r2SCAN run on L12 HoGa3 finished: resistivity rise at 300 K = 0.35 % per K, resistivity at 77 K = 2.8 μΩ cm, resistivity of 8nm wire along best of three axes at 300 K = 27 μΩ cm, current weighted mean free path at 300 K = 7.0 nm, Drude lifetime at 300 K = 6.2 fs, electronic thermal conductivity by Wiedemann Franz at 300 K = 50 W/(m K)